DFT results

W solute at the Σ13 (431)/[-111] symmetrical tilt grain boundary of fcc Cu, one segregated atom for every 0.98 nm² of boundary / RPBE (remark: only its sign in r2SCAN was checked against measurements) / Rice-Wang ΔW_sep per solute, no solute migration to a better surface site after cleavage (< 0 embrittling): 0.88 eV